compound & symmetry & system & method & remark & result & measured \\
\hline
TaFeBa2O6 & No. 225 & parallel spins & LDA+U & - & cell volume per atom 13 Å³ per atom & - \\
Cu4HfGeO8 & C2/m & - & SevenNet-l3i5 (machine-learned potential) & - & frequency of the lowest Γ-point optical mode (negative values denote imaginary frequencies) 76.48 cm-1 & - \\
NbTi2N3 & No. 71 & (010) biaxial strain, ε = -3% & optB88-vdW & - & cell volume per atom 10 Å³ per atom & - \\
Rh4TiMg3 & No. 123 & uniaxial [001] strain of +2.4% & r2SCAN-L & - & cell volume per atom 15 Å³ per atom & - \\
Pt7W & No. 139 & - & GFN1-xTB (tight binding) & - & frequency of the lowest Γ-point optical mode (negative values denote imaginary frequencies) -61.00 cm-1 & - \\
rhombohedral Sb2Se3 & - & - & r2SCAN+rVV10 & - & formation energy per atom -0.3 eV/atom & Sb2Se3 (Pnma): formation enthalpy = -128.7 kJ/mol (298.15 K) \\
Cu2PdSi & No. 38 & - & WC & doubtful: it includes the strain energy of another functional's geometry & formation energy per atom -0.2 eV/atom & - \\
SnVSe3Te & No. 12 & fixed VPtSe3Te cell & r2SCAN+rVV10 & - & density of states within about 0.4 eV of the Fermi energy 0.487 states/eV per atom; spin polarisation of the electronic states near the Fermi level 43.68 %; largest local magnetic moment (spin contribution) 1.708 Bohr magnetons & - \\
Pd2CuGa & P4/mmm & - & r2SCAN & - & lattice constant a 3.983 Å; c 3.466 Å; volumetric mass density 10.45 g/cm3; mean distance to the closest neighbouring atom 2.640 Å; smallest first-neighbour distance of palladium 2.640 Å; longest center-to-vertex distance in the Pd coordination polyhedron 2.817 Å & - \\
C10H16N4O4 & P21/c & at 2 GPa & r2SCAN+D3(BJ) & - & frequency of the lowest Γ-point optical mode (negative values denote imaginary frequencies) 22.69 cm-1 & - \\
Co8Fe & No. 139 & uniaxial [110] strain of -2% & SevenNet-l3i5 (machine-learned potential) & - & energy relative to the unstrained structure 1.253 meV atom⁻¹; uniaxial stress (tension positive) -1.727 GPa & - \\
C10H10AuN2S8 & No. 2 & - & HSE06+D3(BJ) & doubtful: it includes the strain energy of another functional's geometry & formation energy per atom 0.0 eV/atom & - \\
AgCuBi & I4/mmm & on the lattice of AgCuSn & HSE06 & - & density of states within about 0.2 eV of the Fermi energy 0.330 states/eV per atom & - \\
ZnPt5Si & No. 123 & - & HSE06 & - & incompressibility 225 GPa & - \\
Ti3VPt2Si3 & P3m1 & - & r2SCAN & - & volumetric mass density 7.278 g/cm3; mean distance to the closest neighbouring atom 2.494 Å; lattice constant a 4.000 Å; c 11.02 Å; average nearest-neighbor distance at the 8-coordinate V site 2.573 Å & - \\
Al3Cu3Ir & No. 160 & - & PET-MAD-S 1.6 (machine-learned potential) & - & formation energy per atom -0.1 eV/atom & - \\
RhAgGeS4 & No. 74 & - & r2SCAN & - & orientationally averaged effective hole mass (harmonic average) 0.629 m₀; median optical transition energy 3.776 eV & - \\
Al3Ru3TaTi & No. 25 & - & WC & doubtful: it includes the strain energy of another functional's geometry & formation energy per atom -0.4 eV/atom & - \\
ordered RuAs1.5P0.5 & No. 6 & (001) biaxial strain, ε = -1.2% & r2SCAN & - & energy relative to the unstrained structure 6.182 meV atom⁻¹; half-trace of the in-plane stress tensor (compression negative) -5.028 GPa & - \\
Pd2Co3In3 & P-62m & - & r2SCAN & doubtful & c 3.835 Å & - \\
ordered Zr0.75Ti0.25S2 & No. 215 & - & PBEsol & doubtful & orientationally averaged effective hole mass (harmonic average) 0.900 m₀ & - \\
Ti3Al & Pm-3n & on the lattice of V3Al & HISS & - & calculated electronic band gap 0.0 eV & unstrained Ti3Al (P63/mmc): band gap = 0 eV (metallic, no gap) \\
PdAu3Sb6 & P3m1 & - & r2SCAN-L & - & calculated electronic band gap 0.0 eV & - \\
CdNaBr3 & No. 148 & - & LDA & - & electron effective mass 0.27 m₀ & - \\
Al3GaPSb3 & No. 160 & - & PET-OMAD-S (machine-learned potential) & - & incompressibility 54 GPa & - \\
Rb2Co2O3F2 & Cm & - & PBE+U & - & magnetic moment per atom 0.0 Bohr magnetons per atom & - \\
Co3Pt2PdNi2 & Pmmm & - & LDA & doubtful: it includes the strain energy of another functional's geometry & formation energy per atom 0.0 eV/atom & - \\
Pt9MnSc2 & No. 123 & - & r2SCAN & - & magnetic moment per atom 0.4 Bohr magnetons per atom & - \\
Ni2Co4WMo & No. 65 & (010) in-plane biaxial strain of +2.4%, no out-of-plane cell relaxation & HSE06 & - & density of states within about 0.2 eV of the Fermi energy 0.550 states/eV per atom; energy relative to the unstrained structure 24.19 meV atom⁻¹; half-trace of the in-plane stress tensor (compression negative) 13.59 GPa & - \\
Pb5Cd2Se2Te5 & R3m & - & r2SCAN & - & formation energy per atom -0.5 eV/atom & - \\
CuIr & No. 141 & - & HISS & - & frequency of the lowest Γ-point optical mode (negative values denote imaginary frequencies) 126.8 cm-1 & - \\
UAs & Pm-3m & - & LDA & - & magnetic moment per atom 1.2 Bohr magnetons per atom & - \\